DFT results

CaAuInGa [C2/m, #12], (100)-oriented surface, thickness t = 10.4 Å by PBEsol => average nearest-neighbor distance 2.772 Å, vertical distance between the film's topmost and bottommost nuclei 8.549 Å, minimum interatomic distance 2.621 Å
Ti4SnBiN2 [P-6m2, #187], (11-20)-oriented surface, thickness t = 6.4 Å by r2SCAN => average nearest-neighbor distance 2.231 Å, vertical distance between the film's topmost and bottommost nuclei 5.907 Å, minimum interatomic distance 1.966 Å
Ta3V [Fm-3m, #225], (110)-oriented surface, thickness t = 6.8 Å by r2SCAN => average nearest-neighbor distance 2.725 Å, vertical distance between the film's topmost and bottommost nuclei 4.522 Å, minimum interatomic distance 2.670 Å
Sc4Ir2Pt [R-3m, #166], (10-11)-oriented surface, thickness t = 11.5 Å by r2SCAN => average nearest-neighbor distance 2.663 Å, vertical distance between the film's topmost and bottommost nuclei 10.54 Å, minimum interatomic distance 2.559 Å
scheelite-type EuVO4, (001)-oriented surface, thickness t = 11.3 Å by PBEsol => average nearest-neighbor distance 1.818 Å, vertical distance between the film's topmost and bottommost nuclei 10.27 Å, minimum interatomic distance 1.681 Å
Au2SnSb [R3m, #160], (11-20)-oriented surface, thickness t = 6.2 Å by PBEsol => average nearest-neighbor distance 2.735 Å, vertical distance between the film's topmost and bottommost nuclei 4.731 Å, minimum interatomic distance 2.712 Å
NbMo4, thin (010)-oriented layer, ~9 Å slab cut parallel to {110} of the cubic parent structure, with W occupying the outermost Mo sites by PBEsol => average nearest-neighbor distance 2.682 Å, thickness excluding van der Waals radii 6.861 Å, nearest-neighbour distance from a substitution site to the rest of the slab 2.651 Å
Ru4NiSi5 [C2/m], (100) surface, 5.9 Å film by r2SCAN => average nearest-neighbor distance 2.356 Å, vertical distance between the film's topmost and bottommost nuclei 4.500 Å, minimum interatomic distance 2.270 Å
TaWAu, thin (100)-oriented layer, thickness ≈ 8 Å, Cu substituted for the outermost Au by PBEsol => average nearest-neighbor distance 2.655 Å, thickness excluding van der Waals radii 6.451 Å, nearest-neighbour distance from a substitution site to the rest of the slab 2.589 Å
Nb2Mo2CN3 [P2/m], (110) surface, 10.2 Å film by r2SCAN => average nearest-neighbor distance 2.125 Å, vertical distance between the film's topmost and bottommost nuclei 9.064 Å, minimum interatomic distance 2.048 Å
AsO2 [Pnma, #62], nanosheet, 1 layer thick by HSE06+D3 => average nearest-neighbor distance 1.707 Å, thickness excluding van der Waals radii 5.494 Å, length of lattice vector a 5.309 Å, b-axis lattice constant 6.756 Å
Pd5Al6 [C2/m, #12], (110)-oriented surface, thickness t = 11.0 Å by r2SCAN => average nearest-neighbor distance 2.521 Å, vertical distance between the film's topmost and bottommost nuclei 9.813 Å, minimum interatomic distance 2.467 Å